{"compound": "GaAl5P5Sb", "space_group": "Cm", "method": "GFN1-xTB (tight binding)", "remark": "without LO-TO splitting", "top optical phonon [cm-1]": 419}